Simulation summary

rev-vdW-DF2 run on reaction MoH((CH3)3CN)2Cl* → Mo((CH3)3CN)2Cl* + H* on Mo(110) (remark: this method missed its lab check; a ligand is bound by another atom than usual) finished: activation barrier relative to the adsorbed reactant = 0.54 eV
RPBE//rev-vdW-DF2 run on the reaction CH3CO* → CH3C* + O* on Ru(10-11) finished: activation barrier relative to the adsorbed reactant = 0.56 eV
r²SCAN+rVV10//rev-vdW-DF2 run on the reaction RhCl2* → RhCl* + Cl* on Rh(211) precovered with 3.7 Cl per nm², 1.07 nm² cell (remark: the same calculation in rev-vdW-DF2 missed its lab check on clean surfaces' barriers; the slab's lower magnetic state isn't used) finished: activation barrier relative to the adsorbed reactant = 0.27 eV, E_a,rev (from separately adsorbed products) = 0.29 eV, change in apparent activation energy relative to the clean surface, both measured from the gas phase = 0.71 eV
rev-vdW-DF2 run on surface reaction cyclo[CH(SiCl)CHCHCHCH](ads) → Cp(ads) + SiCl(ads) on tetragonal MoSi2(112) with Si termination (remark: this method missed its lab check; the surface itself rearranges) finished: activation barrier relative to the adsorbed reactant = 0.84 eV